Computed values

compound, space group, functional, remark, result
Ca4Cu2SO5, C2/m, HSE06 hybrid DFT, doubtful: it includes the strain energy of another functional's geometry, formation energy per atom -2.0 eV per atom
Lu₄O₁₄Ti₃Zr, #166, MACE-MPA-0 (machine-learned potential), -, average volume per atom 12 Å3/atom